Calculated properties

compound, symmetry, system, functional, remark, result
Mg6ZnIn2, "P-62m, no. 189", "neutral In on the Mg site (In_{Mg}) (13-fold site), 27-atom cell", r2SCAN meta-GGA, -, mean outward shift of the defect site's first shell of neighbours 0.019 Å; largest shift of a host atom 0.067 Å
Mg2TaN3, "Cmc21, no. 36", "(100) slab, 5.1 Å film", r2SCAN meta-GGA, -, ionization energy 4.71 eV
MgTaIr2, "P4/mmm, no. 123", "(110) slab, 8.5 Å film", r2SCAN meta-GGA, -, mean distance to the nearest neighbour 2.661 Å; distance between the film's outermost nuclei 6.948 Å; shortest distance between two atoms 2.553 Å
Ti5GaSb2, I4/mcm, -, HISS, -, density of states within about 0.4 eV of the Fermi level 0.481 states/eV per atom
In3Ga2Te5, C2/m, "Sb substituting for In (site 1 of 2), 16.7% Sb", r2SCAN meta-GGA, -, lattice constant a 14.23 Å; lattice constant b 4.336 Å; lattice constant c 10.63 Å; mean distance from the doped site to its 6 nearest neighbours 3.092 Å; change in volume per atom 0.970 %
NbCoAl5, P4/mmm, "Fe substituting for Co, 1 in 4", DFT (PBEsol), -, density of states within about 0.4 eV of the Fermi level 0.494 states/eV per atom
Co2Ni, I4/mmm, "(100) surface, 4.9 Å film", PBEsol+DMFT, -, largest lasting moment of a d shell in the paramagnet 1.491 μB; largest instantaneous moment of a d shell 1.828 μB; mass enhancement of the quasiparticles 4.016
Cs2CaF4, "I4/mmm, no. 139", "Ba substitutional on Cs (Ba_{Cs}), 1 in 10", HSE06 hybrid DFT, doubtful: it includes the strain energy of another functional's geometry, substitution energy 0.94 eV
MgCu9In2, "C2/m, no. 12", -, DFT (PBEsol), -, density of states within about 0.4 eV of the Fermi level 0.376 states/eV per atom
V3W2Al, "P4/mmm, no. 123", "(110) slab, 8.8 Å film", HSE06 hybrid DFT, doubtful: it includes the strain energy of another functional's geometry, surface energy 2.87 J/m²
Ag4Al, I4/m, "(100) surface, 9.5 Å film", DFT (PBEsol), -, work function 4.17 eV
MgCu2-type YbPt2, -, "Au substitutional on Pt (Au_{Pt}), 1 in 16", HSE06 hybrid DFT, doubtful: it includes the strain energy of another functional's geometry, substitution energy 0.69 eV
ordered CuFeCoSn1.5Ge0.5, "Pmm2, no. 25", -, DFT (PBEsol), -, formation energy -0.07 eV per atom
Al3PAs2, "Imm2, no. 44", -, TPSS, -, volume 22.3 Å³ per atom
VWMoGe6, Fmm2, "(100) surface, 7.0 Å film", r2SCAN+rVV10, -, magnetic moment 0.28 μB per atom
ScPd4As2, P42/mnm, "Pb substituting for As, 1 in 8", r2SCAN-L, doubtful: it includes the strain energy of another functional's geometry, substitution energy 0.98 eV
In2Ga3P3S3, "Pm, no. 6", "neutral P monovacancy (V_{P}) (next to 4 Ga), 33-atom cell", r2SCAN+D4, doubtful, net spin moment of the cell 0.333 μB; largest spin moment on one atom 0.085 μB
PdAu2Sn4, "C2/m, no. 12", "(010) slab, 6.3 Å film", HSE06 hybrid DFT, -, work function 4.39 eV
Mg2SiO4 (magnesium orthosilicate), "Fddd, no. 70", "(001) slab, 10.8 Å film", DFT (PBEsol), -, surface energy 1.16 J/m²
Sc2HfP2, "P4/mbm, no. 127", -, TASK, -, density of states within about 0.4 eV of the Fermi level 0.592 states/eV per atom
SnGe2SSe5, "Cm, no. 8", -, rev-vdW-DF2, -, formation energy -0.21 eV per atom
TaCo2, "Fd-3m, no. 227", "Re substitutional on Ta (Re_{Ta}), 1 in 8", HSE06 hybrid DFT, doubtful, substitution energy -0.35 eV
Co2AlGe2, -, "thin (0001)-oriented layer, about 9 Å thick (on the ordered crystal's own axes)", HSE06 hybrid DFT, doubtful, work function 4.81 eV
ordered Zr2.5Ti0.5Si2, "P4/m, no. 83", -, DFT (PBEsol), -, volume 17.7 Å³ per atom
ordered In0.25Al0.125Ga0.625Te0.5S0.5, "Cm, no. 8", -, LC-ωPBE+SOC, -, calculated band gap 4.39 eV
USi (uranium monosilicide), "Pnma, no. 62", -, HISS, -, magnetic moment 1.08 μB per atom
Nb3WMo6, "P21/m, no. 11", "(010) slab, 6.7 Å film", r2SCAN meta-GGA, -, work function 4.66 eV
La2GaTe, "Cmcm, no. 63", -, r2SCAN meta-GGA, -, lattice constant a 4.656 Å; lattice constant b 24.51 Å; lattice constant c 4.428 Å; density 6.244 g/cm³; mean distance to the nearest neighbour 3.117 Å; shortest distance between two atoms 2.802 Å
Ag9Cu, Pmmm, -, DFT (PBEsol), without LO-TO splitting, highest zone-center phonon 182 cm⁻¹
ScW, P4/nmm, -, r2SCAN meta-GGA, -, calculated band gap 0.00 eV
TiMo3Se5Te3, "P1, no. 1", -, vdW-DF-cx, -, density of states within about 0.4 eV of the Fermi level 0.388 states/eV per atom
ScCuZrSe4, "Imma, no. 74", -, r2SCAN meta-GGA, -, lattice constant a 7.717 Å; lattice constant b 7.742 Å; lattice constant c 10.91 Å